Simulation summary

Crystal & Space group & System & Theory & Remark & Result \\
\hline
Pb31BiTe32 & Pm-3m & interstitial H & r²SCAN+rVV10 & - & volume that one added H atom takes up 4.0 Å³; change of the cell's net moment with one H atom added -0.56 μB \\
MgGa2N2 & P3m1 & interstitial H & r²SCAN & - & volume that one added H atom takes up 8.0 Å³; change of the cell's net moment with one H atom added 0.00 μB \\
MgAl$_{2}$SnAs$_{4}$ & I$\bar{4}$ & H interstitial ($\mathrm{H_{i}}$) & r²SCAN & - & volume that one added H atom takes up 15.0 Å³; change of the cell's net moment with one H atom added 0.00 μB \\
TbSbTe & P4/nmm & H interstitial ($\mathrm{H_{i}}$) & r²SCAN+rVV10 & in a cell of 12 atoms & volume that one added H atom takes up 6.0 Å³ \\